| Formula | Space group | Case | Theory | Remark | Result |
|---|---|---|---|---|---|
| Li<sub>2</sub>Ba<sub>7</sub>Sn<sub>2</sub>P<sub>12</sub>O<sub>40</sub> | No. 2 | - | MS-PBEl | - | hole conductivity effective mass (directional harmonic mean) 4.719 mₑ |
| CdSiN<sub>2</sub> | No. 122 | -2.4% (001) biaxial strain | PET-MAD-S 1.6 (machine-learned potential) | - | ΔE vs. the undeformed cell 10.46 meV atom⁻¹; half-trace of the in-plane stress tensor (compression negative) -5.960 GPa |
| Zr<sub>2</sub>TiSe<sub>3</sub>Te<sub>3</sub> | No. 156 | - | r²SCAN+D3(BJ) | - | unit-cell parameter a 3.809 Å; c 19.33 Å; mass density 5.814 g/cm³; average nearest-neighbour interatomic distance 2.738 Å; shortest Zr nearest-neighbour distance 2.668 Å; longest center-to-vertex distance in the Zr coordination polyhedron 2.900 Å |
| Ge<sub>2</sub>BiO<sub>3</sub> | No. 12 | - | DFT-LDA | doubtful: it includes the strain energy of another functional's geometry | E<sub>form</sub> -1.26 eV per atom |